## 2H-TaS₂ (P6₃/mmc, no. 194), chlorine on the sulfur site (ClS), substitution level 1/16
DFT-LDA results
remark: doubtful: it includes the strain energy of another functional's geometry
substitution energy: -0.79 eV

## Y₂ScGa₉ (P4/mmm, no. 123), terbium on the yttrium site (TbY), substitution level 1/4
GGA-PBEsol results
substitution energy: -0.12 eV

## AgHg₂AlSe₄ (I4̄2m, no. 121), gallium on the mercury site (GaHg), substitution level 1/8
vdW-DF2 results
remark: doubtful: it includes the strain energy of another functional's geometry
substitution energy: -0.97 eV

## Zr₂NiGe₂ (C2/m, no. 12), copper on the nickel site (CuNi), substitution level 1/6
r²SCAN results
substitution energy: 0.66 eV